Computed values

crystal & symmetry & theory & result \\
\hline
cubic TaPtGa & F-43m & r2SCAN & cell volume per atom 18.2 Å³/atom \\
monoclinic CsV$_2$F$_7$ & P2/c & r2SCAN+U & density 3.96 g/cm³; ΔE vs. competing phases 2 meV per atom \\